Computed values

According to r²SCAN, Be3W2V [P63/mmc] has a formation energy per atom of -0.04 eV atom⁻¹. At the r2SCAN+U level, chromium(III) vanadate [C2/m] shows a total magnetic moment per atom of 0.00 μB per atom. According to HSE06, Bi2Si2O7 [P-1] has a theoretical E_g (direct) of 4.91 eV. According to HSE06, Sc2RbCsCl6 [P63/mmc] has a theoretical E_g (direct) of 0.95 eV. At the r2SCAN+rVV10 level, K2S2O5 [P21/m] shows a formation energy per atom of -1.73 eV atom⁻¹. In the lab, K2S2O5 (P21/m) shows a formation enthalpy of -370.2 kcal/mol. According to r2SCAN+U, Ni2B6O11 [C2] has a maximum local moment m_max of 1.71 Bohr magnetons, a μ_0M_s of 0.00 T and a lowest energy among non-FM spin configurations, referenced to FM of -6 meV per magnetic atom. At the r2SCAN+D4 level, Hg9O6Br2 [P1] shows a V/N of 19.7 Å³/atom. At the PBE level, Mo2Nb2YN5 [R-3m] shows a theoretical band-gap energy of 0.00 eV. According to r²SCAN, Os3ReB2 [P3m1] has a formation energy per atom of -0.17 eV atom⁻¹. According to r²SCAN, GeSi2O6 [C2/c] has a total magnetic moment per atom of 0.00 μB per atom. According to r²SCAN, RuYO4 [P2/c] has a formation energy per atom of -2.28 eV atom⁻¹. At the PBE level, Be4Ir3B [Cmmm] shows a V/N of 10.4 Å³/atom. According to r2SCAN+rVV10, Tc3VO8Cl4 [Pm] has a formation energy per atom of -1.54 eV atom⁻¹. At the r2SCAN+U ΔSCF estimate level, cubic barium difluoride [Fm-3m] shows an estimated E_CBM − E_5d for Eu²⁺ of 0.33 eV. At the HSE06 level, Ba2LuInSe5 [Cmc21] shows a theoretical E_g (direct) of 2.09 eV. At the r²SCAN level, Pd4NiSrAs3 [Cmcm] shows a formation energy per atom of -0.61 eV atom⁻¹. At the r2SCAN+U level, FeBa2O3 [Pnma] shows a ρ of 6.00 g/cm^3 and a decomposition energy ΔE_d (compound minus competing phases) of 58 meV/atom. At the r²SCAN level, AlBP2O8 [C2] shows a G-modulus of 47.4 GPa and an E-modulus of 96 GPa. At the r2SCAN+U+rVV10 level, RuMnBr6 [R-3] shows a ρ of 5.19 g/cm^3, a decomposition energy ΔE_d (compound minus competing phases) of 67 meV/atom and a density of states at the Fermi level of 0.56 per eV per atom. At the r2SCAN+U level, manganic chloride [C2/c] shows a ρ of 3.00 g/cm^3, a decomposition energy ΔE_d (compound minus competing phases) of 79 meV/atom and a density of states at the Fermi level of 0.07 per eV per atom. At the r²SCAN level, TiRhLiO4 [Pmn21] (no spin) shows a theoretical E_g (direct) of 0.35 eV. According to r²SCAN, Ga2BaTe4 [Cccm] has a theoretical band-gap energy of 0.93 eV. According to r2SCAN+rVV10, bismuth selenide bromide [Pnma] has a V/N of 29.8 Å³/atom. According to r²SCAN, MgBe3Si4N8 [P21] has a V/N of 8.9 Å³/atom.